Y<sub>2</sub>Ni<sub>2</sub>Te (#187) | r2SCAN | lattice constant a: 4.024 Å | lattice constant c: 7.923 Å | density: 6.318 g/cm³ | mean distance to the nearest neighbour: 2.740 Å | shortest distance between two atoms: 2.323 Å
MnB<sub>4</sub> (manganese tetraboride), (010) thin film, slab thickness of about 11 Å | HSE06 (remark: doubtful) | work function: 5.80 eV
Ru<sub>4</sub>FeAl<sub>3</sub> (#123) | optB88-vdW | density of states within about 0.4 eV of the Fermi level: 0.619 states/eV per atom | largest spin moment on one atom: 2.277 μB
HfCoAs (100) surface (#62), slab thickness = 9.6 Å | r2SCAN | surface energy: 2.15 J/m²
Hg<sub>2</sub>NCl (#194) | HSE06 | calculated band gap: 2.52 eV
BaScAs (#129) | PET-MAD-S 1.6 (machine-learned potential) | shear modulus (Hill average): 10.16 GPa | Young's modulus (Hill average): 26.85 GPa | elastic constant C11: 72.39 GPa | elastic constant C12: 25.30 GPa | elastic constant C13: 10.22 GPa | elastic constant C33: 25.27 GPa
Hg2Zn2S3Se (Cm), (010) surface, 10.0 Å film | WC (remark: doubtful: it includes the strain energy of another functional's geometry) | surface energy: 0.36 J/m²
Ba4Sr2O5N (C2/c), far pair | r2SCAN | net spin moment of the cell: 2 μB | largest spin moment on one atom: 0.571 μB
PtNi<sub>2</sub>Cu<sub>3</sub> (11-20) surface (#187), slab thickness = 6.4 Å | PBEsol | work function: 4.79 eV
Y3RhNi (P21/m), (010) surface, 7.9 Å film | r2SCAN | mean distance to the nearest neighbour: 2.646 Å | distance between the film's outermost nuclei: 6.928 Å | shortest distance between two atoms: 2.271 Å
Pd4Cu (Fmmm) | HSE06 | volume: 14.4 Å³ per atom
Ti<sub>3</sub>Pd<sub>4</sub> (001) surface (#139), slab thickness = 10.2 Å | MS-PBEl | work function: 3.34 eV
AgBrCl (#8), 2D form, 4 layers thick | optB86b-vdW | density of states within about 0.2 eV of the Fermi level: 0.712 states/eV per atom
Y6BiP2Te3 (P-1) | PBEsol | lattice constant a: 4.154 Å | lattice constant b: 8.519 Å | lattice constant c: 9.461 Å
SrAgCu (11-20) surface (#187), slab thickness = 13.4 Å | mBEEF | density of states within about 0.2 eV of the Fermi level: 0.356 states/eV per atom
Rb<sub>2</sub>NiH<sub>4</sub> (100) surface (#139), slab thickness = 11.7 Å | GAM | surface energy: 0.24 J/m²